* alpha-Ga$_{2}$O$_{3}$, Rh$_{\mathrm{Ga}}$: DFT (r2SCAN) (remark: the spin is unsure) local magnetic moment on the Rh atom in charge state +1, within its PAW sphere 0.70 Bohr magnetons